Computed values

Formula & Case & Functional & Remark & Result \\
\hline
hydroxylated monoclinic HfO2(001), with 7.6 bridging OH per nm² & C atom (in C4H12HfN2; bonded to 3 H and N; one of 4 alike) of the adsorbed product of the step O-H* + O-Hf(NMe2)3* → (O)2Hf(NMe2)2* + HNMe2 (earlier: Hf(NMe2)4 binds at O-H and loses NMe2 as HNMe2), coverage 0.95 per nm² & PBEsol ΔSCF on r2SCAN+rVV10 geometries & its lab check passed, but had no case like this; the product may have lower forms & core-level C 1s binding energy (from the vacuum level of the adsorbate-free surface, calibrated to one measured line) 290.47 eV \\
pristine Cu(111) & C atom (bonded to 3 H and N; one of 2 alike) of intact adsorbed (3-dimethylaminopropyl)dimethylindium, at a coverage of 1.14/nm² & RPBE ΔSCF on r2SCAN+rVV10 geometries & its lab check passed, but had no case like this; partly dissociated, with a bond stretched by over 18%; at best metastable, as a reacted form is lower & core-level C 1s binding energy (from the Fermi level, calibrated to one measured line) 285.27 eV \\
hydroxylated (0001) surface of wurtzite ZnO with 5.6 bridging OH groups per nm² & C atom (in C2H5; bonded to 3 H and C) of reacted AlEt3 (split into C4H10Al (on O) and C2H5 (on Zn)), at a coverage of 0.92/nm² & HSE06 ΔSCF on r2SCAN+rVV10 geometries & its lab check passed, but had no case like this; the slab has an unscreened polarization field; the slab's own field lowers the top's lines by roughly 0.2 eV against the substrate's; other products may be lower & core-level C 1s binding energy (from the vacuum level of the adsorbate-free surface, calibrated to one measured line) 287.59 eV \\
bare (110) face of In$_{0.5}$Ga$_{0.5}$As & C atom (bonded to O and 2 C; one of 2 alike) of intact adsorbed acetylacetone (enol), at a coverage of 0.69/nm² & r2SCAN ΔSCF on r2SCAN+rVV10 geometries & its lab check passed, but had no case like this; the alloy is an ordered stand-in; less sure, as electrons probably drifted into a level that the hole pulls down & core-level C 1s binding energy (from the vacuum level of the adsorbate-free surface, calibrated to one measured line) 291.79 eV \\
bare β-Si3N4(0001) & C atom (bonded to 3 H and N; one of 6 alike) of intact adsorbed SiH(NMe2)3, coverage 0.67 per nm² & PBEsol ΔSCF on r2SCAN+rVV10 geometries & its lab check passed, but had no case like this; the surface is metastable, as it has a lower form; at best metastable, as a reacted form is lower & core-level C 1s binding energy (from the vacuum level of the adsorbate-free surface, calibrated to one measured line) 291.56 eV \\
pristine W(110) & C atom (in C5H5; bonded to H and 2 C, and to W of the surface; C-C 1.47 to 1.49 Å, C-surface W 2.13 Å; one of 2 alike) of the adsorbed product of the step CoCp2 → Co(C5H5)* + C5H5*, at a coverage of 0.88/nm² & RPBE ΔSCF on r2SCAN+rVV10 geometries & its lab check passed, but had no case like this; the product may have lower forms & core-level C 1s binding energy (from the Fermi level, calibrated to one measured line) 283.71 eV \\
pristine Mo(110) & C atom (bonded to H, 2 C and Ru; one of 5 alike) of intact adsorbed RuCp2, at a coverage of 0.89/nm² & RPBE ΔSCF on r2SCAN+rVV10 geometries & its lab check passed, but had no case like this; partly dissociated, with a bond stretched by over 18% & core-level C 1s binding energy (from the Fermi level, calibrated to one measured line) 284.65 eV \\
clean 4H-SiC (11$\bar{2}$0) & surface C atom (bonded to H and 3 Si; level with the adsorbate-free surface's top heavy atom) beside reacted HF (split into F (on Si) and H (on C)), at a coverage of 0.93/nm² & PBEsol ΔSCF on r2SCAN+rVV10 geometries & other products may be lower & core-level C 1s binding energy (from the vacuum level of the adsorbate-free surface, calibrated to one measured line) 288.77 eV; core-level C 1s binding-energy shift (relative to the substrate's own line) 0.67 eV \\
am-InGaZnO$_4$ with a surface OH concentration of 6.9 per nm² & C atom (in C12H29N3Ta; bonded to 3 H and C; one of 7 alike) of the adsorbed product of the step O-H* + Ta(NtBu)(NEt2)3 → O-Ta(NtBu)(NEt2)2* + HNEt2, at a coverage of 0.86/nm² & r2SCAN ΔSCF on r2SCAN+rVV10 geometries & its lab check passed, but had no case like this; one small patch, and a learned potential made the glass; the surface is metastable, as it has a lower form; the product may have lower forms & core-level C 1s binding energy (from the vacuum level of the adsorbate-free surface, calibrated to one measured line) 289.28 eV \\
α-cristobalite SiO$_2$(101) surface with 4.9 OCH$_3$ groups per nm² & surface C atom (bonded to 3 H, and to S of the adsorbate; 0.8 Å above the adsorbate-free surface's top heavy atom) beside reacted EtSH (split into C3H8S (with CH3 from the slab, with no bond to the surface) and H (on O)), at a coverage of 0.61/nm² & r2SCAN ΔSCF on r2SCAN+rVV10 geometries & its lab check passed, but had no case like this; other products may be lower & core-level C 1s binding energy (from the vacuum level of the adsorbate-free surface, calibrated to one measured line) 290.17 eV \\
Ru(0001) surface with a 1/4 ML p(2×2) oxygen adlayer in hcp hollow sites & C atom (in a molecule with no bond to the surface; bonded to 3 H and Si; 3.2 Å above the adsorbate-free surface's top heavy atom; one of 2 alike) of intact adsorbed SiMe3(OMe), at a coverage of 0.99/nm² & RPBE ΔSCF on r2SCAN+rVV10 geometries & its lab check passed, but had no case like this; the hole is probably overscreened in this small cell & core-level C 1s binding energy (from the Fermi level, calibrated to one measured line) 284.62 eV \\
OH-terminated β-Ga$_2$O$_3$(010) with 5.8 terminal and 5.8 bridging hydroxyls per nm² & C atom (in C2H6Al; bonded to 3 H and Al; C-Al 2.00 Å) of the adsorbed product of the step O-H* + AlMe3 → O-AlMe2* + CH4, at a coverage of 0.73/nm² & PBEsol ΔSCF on r2SCAN+rVV10 geometries & its lab check passed, but had no case like this; the product may have lower forms & core-level C 1s binding energy (from the vacuum level of the adsorbate-free surface, calibrated to one measured line) 287.71 eV \\
hydroxylated α-Al$_2$O$_3$ (0001) facet with bridge-bonded OH at a surface concentration of 15.3/nm² & C atom (in a molecule with no bond to the surface; bonded to 3 H and N; one of 2 alike) of intact adsorbed SiMe3(NMe2), at a coverage of 0.73/nm² & r2SCAN ΔSCF on r2SCAN+rVV10 geometries & its lab check passed, but had no case like this & core-level C 1s binding energy (from the vacuum level of the adsorbate-free surface, calibrated to one measured line) 290.42 eV \\
clean Ge(100)-p(2×2) surface with asymmetric dimers & C atom (in C6H18N3Zr; bonded to 3 H and N; C-N 1.45 Å; one of 5 alike) of the adsorbed product of the step Zr(NMe2)4 → Zr(NMe2)3* + NMe2*, at a coverage of 0.78/nm² & PBEsol ΔSCF on r2SCAN+rVV10 geometries & its lab check passed, but had no case like this; the product may have lower forms & core-level C 1s binding energy (from the vacuum level of the adsorbate-free surface, calibrated to one measured line) 291.07 eV \\
bare monoclinic ZrO2(-111) & C atom (bonded to 3 H and Ga; one of 2 alike) of intact adsorbed GaMe3, coverage 0.75 per nm² & r2SCAN ΔSCF on r2SCAN+rVV10 geometries & its lab check passed, but had no case like this & core-level C 1s binding energy (from the vacuum level of the adsorbate-free surface, calibrated to one measured line) 288.53 eV \\
fluorinated bixbyite In$_2$O$_3$(111) surface (3.4 bridging F/nm²) & C atom (in C5HF6O2; bonded to H and 2 C) of reacted hexafluoroacetylacetone (enol) (split into C5HF6O2 (on In) and H (on O)), at a coverage of 0.56/nm² & PBEsol ΔSCF on r2SCAN+rVV10 geometries & its lab check passed, but had no case like this; other products may be lower & core-level C 1s binding energy (from the vacuum level of the adsorbate-free surface, calibrated to one measured line) 290.42 eV \\
Si$_{0.5}$Ge$_{0.5}$(100) surface with OH bound to the Si atom and H to the Ge atom of each dimer, on alternating sides of the row & C atom (in C4F6; bonded to F and 2 C, and to Ge of the surface) of reacted hexafluorobutadiene (inserted into a surface Ge-Si bond), at a coverage of 0.82/nm² & PBEsol ΔSCF on r2SCAN+rVV10 geometries & its lab check passed, but had no case like this; one random arrangement of the alloy; other products may be lower & core-level C 1s binding energy (from the vacuum level of the adsorbate-free surface, calibrated to one measured line) 291.60 eV \\
anatase TiO$_2$(001) hydroxylated to 4.7 terminal OH groups/nm² & C atom (bonded to H, C and N; one of 2 alike) of intact adsorbed 1,3-dimethylimidazol-2-ylidene, at a coverage of 0.78/nm² & r2SCAN ΔSCF on r2SCAN+rVV10 geometries & the real surface's full reconstruction is left out; at best metastable, as a reacted form is lower & core-level C 1s binding energy (from the vacuum level of the adsorbate-free surface, calibrated to one measured line) 291.40 eV \\
bare (111) face of Cu$_2$O & C atom (bonded to 3 H and N; one of 6 alike) of intact adsorbed HfCp(NMe2)3, at a coverage of 0.81/nm² & PBEsol ΔSCF on r2SCAN+rVV10 geometries & its lab check passed, but had no case like this; another termination may be more stable; the surface is metastable, as it has a lower form; partly dissociated, with a bond stretched by over 18% & core-level C 1s binding energy (from the vacuum level of the adsorbate-free surface, calibrated to one measured line) 290.18 eV \\
pristine Ir(111) & C atom (in C5O5W; bonded to O and W; one of 3 alike) of the adsorbed product of the step W(CO)6 → W(CO)5* + CO*, at a coverage of 0.98/nm² & PBEsol ΔSCF on r2SCAN+rVV10 geometries & its lab check passed, but had no case like this; the product may have lower forms & core-level C 1s binding energy (from the Fermi level, calibrated to one measured line) 285.70 eV \\